{"compound": "CuAu(101) on top of KBr(110)", "method": "r2SCAN+rVV10", "spacing [Å]": 2.70}